{"compound": "HfRuIr6 intermetallic", "space_group": "#123", "method": "DFT-PBEsol", "phonon-limited resistivity at 300 K [μΩ cm]": 15.1}